tetragonal anhydrous magnesium sulfate (I-4), substitutional vanadium impurity at the S site, sublattice concentration 1/4 by HSE03 => computed widest band gap in the vicinity of the Fermi level 4.266 eV, computed energy gap between occupied and unoccupied states 0.701 eV, M_tot per cell 1 Bohr magnetons, maximum spin magnetic moment on a single atom 0.264 Bohr magnetons
monoclinic PdAgO2 (P2/m), neutral Pd vacancy (VPd) (4-fold site), 24-atom supercell by M08-HX => computed widest band gap in the vicinity of the Fermi level 2.006 eV, computed energy gap between occupied and unoccupied states 0.000 eV
orthorhombic Mn2PtNi9 (Cmmm), neutral C interstitial (C_i), pure-element reservoirs, 24-atom supercell by DFT (r2SCAN) (remark: doubtful: it includes the strain energy of another functional's geometry) => ΔEf 0.97 eV
rhombohedral Sr3Sn2GeF18 (R32) by SevenNet-l3i5+D3(BJ) (machine-learned potential) => GH 11.29 GPa, modulus of elasticity (Hill average) 29.92 GPa, highest zone-center phonon frequency of the computed cell 586.6 1/cm, mixing energy relative to SrSnF6 and SrGeF6 in the P312 structure 1.399 meV per atom, Poisson's ratio (Voigt–Reuss–Hill average) 0.326, longitudinal sound velocity vl (polycrystalline) 3.385 km s⁻¹
monoclinic Tl3InTe2 (Cm) by PET-OMAD-S (machine-learned potential) => volume 33.1 A^3/atom
monoclinic Sc2HfSiO7 (Cm) by M11 => computed widest band gap in the vicinity of the Fermi level 11.78 eV, computed energy gap between occupied and unoccupied states 11.78 eV
W2Mo, (101) film, ~12 Å slab cut parallel to {310} of the cubic parent structure, with Ta occupying the outermost W sites by DFT (r2SCAN) => computed band gap 0.00 eV
tetragonal CdSn3Se4 (P4/mmm) by AM05 => average DOS within approximately ±0.4 eV of the Fermi level 0.119 states/eV per atom
TaNi4P2 (P42/mnm), (001) surface, 8.7 Å film by DFT-PBEsol => computed band gap 0.00 eV
trigonal SrAlSi2 (P-3m1) by MACE-MPA-0 (machine-learned potential) => formation energy from the elements -0.32 eV/atom
monoclinic CsRbTe3 (Cc), neutral Te vacancy (VTe) (site 3 of 3), 30-atom supercell by DFT-PBEsol => greatest distance moved by any host atom 0.344 Å
chalcopyrite cadmium silicon diphosphide(110) surface, slab thickness = 14.0 Å by DFT (r2SCAN) => electron affinity 4.32 eV
monoclinic Hf2NbTe6 (C2/m) by r2SCAN+D3(BJ) => computed band gap 0.00 eV
rhombohedral Ca2LaFeO6 (R-3), neutral Ca vacancy (VCa), 40-atom supercell by DD-RSH-CAM (remark: not the ground state) => computed energy gap between occupied and unoccupied states 1.504 eV, M_tot per cell 14 Bohr magnetons, maximum spin magnetic moment on a single atom 3.602 Bohr magnetons
monoclinic BaMg9Al3 (C2/m), substitutional Ag impurity at the Mg site (AgMg) (10-fold site), sublattice concentration 1/36 by r2SCAN+SOC (remark: doubtful) => average DOS within approximately ±0.4 eV of the Fermi level 0.386 states/eV per atom
cubic Fe2CoGe (F-43m), substitutional Ni impurity at the Fe site (NiFe) (next to 4 Co and 4 Fe), sublattice concentration 1/16 by DFT-PBEsol => average DOS within approximately ±0.4 eV of the Fermi level 0.664 states/eV per atom, spin polarization ratio near the Fermi energy -7.29 %, M_tot per cell 38.29 Bohr magnetons, maximum spin magnetic moment on a single atom 2.671 Bohr magnetons
orthorhombic KCNS(010) surface (Pbcm), slab thickness = 6.6 Å by DFT-PBEsol => VBM depth below vacuum 6.17 eV
tetragonal silver aluminum ditelluride (I-42d), substitutional Ni impurity at the Ag site (NiAg), sublattice concentration 1/8 by SOGGA => M_tot per cell 1.001 Bohr magnetons, maximum spin magnetic moment on a single atom 0.600 Bohr magnetons
trigonal Pd2In3 (P-3m1), substitutional Sn impurity at the Pd site (SnPd), sublattice concentration 1/12 by PBEsol+DMFT => largest paramagnetic-state d-shell local moment at long times 0.022 Bohr magnetons, maximum instantaneous local moment of a d shell 0.682 Bohr magnetons
tetragonal Zr2NbRh (P4/mmm) by OFR2 => average DOS within approximately ±0.2 eV of the Fermi level 1.027 states/eV per atom, avg. Fermi velocity vF 3.381 10⁵ m/s
InGa3Se3S (Pm), sheet, 2 layers by r2SCAN+D4+SOC => direction-averaged hole mass mh (harmonic mean) 4.706 m_e
trigonal BaSbAs(11-20) surface (P3m1), slab thickness = 7.2 Å by DFT (LDA) (remark: doubtful: it includes the strain energy of another functional's geometry) => surface energy σ 0.47 J m-2
trigonal La2Pt3NiIn2(11-20) surface (P3m1), slab thickness = 6.9 Å by optB88-vdW => work function Φ 3.23 eV
CuAlTiS4 (Imma) by mTASK => average DOS within approximately ±0.4 eV of the Fermi level 0.090 states/eV per atom
monoclinic Cu2HfSSe2 (C2/m) by hybrid DFT (HSE06) => computed band gap 1.54 eV
chalcopyrite CuBSe2 (I-42d), Hf substituting for Cu, 1 in 8 by vdW-DF2 (remark: doubtful: it includes the strain energy of another functional's geometry) => substitution energy 2.59 eV
NaBeP (P-6m2), (11-20) surface, 14.6 Å film by DFT (LDA) => electron affinity 3.66 eV
In3PAs2 (Imm2), (100) surface, 6.4 Å film by hybrid DFT (HSE06) => electron affinity 4.28 eV
tetragonal LiFeCl4(100) surface (I-4), slab thickness = 8.4 Å by DFT (LDA) => magnetic moment 0.83 μ_B/atom
monoclinic In5NP2As2(010) surface (Cm), slab thickness = 4.1 Å by hybrid DFT (HSE06) => computed minimum direct energy gap 2.405 eV
monoclinic ZrPdGe (P21/m) by DFT-PBEsol => elastic-constant Debye temperature TD 400.3 K
tetragonal ordered Li2S0.5Se0.5(101) surface (P4/mmm), slab thickness = 10.0 Å by vdW-DF2 (remark: doubtful: it includes the strain energy of another functional's geometry) => surface energy σ 0.36 J m-2